Computed values

## VFe4Pd15 in P4/mmm
r2SCAN meta-GGA results
site moments (V): 1.57 μB

## Na4PuO4(OH)3·2H2O in P-1
r2SCAN meta-GGA results
site moments (Pu): 0.98 μB

## monoclinic C₆H₉GdO₉ in P2₁, no. 4
r²SCAN+rVV10 results
site moments (Gd): 6.89 μB

## monoclinic sodium silver plutonium bromide (Na₂AgPuBr₆) in P2₁/c, no. 14
r²SCAN+U results
site moments (Pu): 4.81 μB